formula	symmetry	system	theory	result
(110) CuNiCo surface	P4mm	5.2 Å film	optB88-vdW	work function 4.65 eV
SnZr3Te8	P63mc	point defect Te_i^×, 24-atom cell	r²SCAN	largest displacement magnitude among host-lattice atoms 0.961 angstrom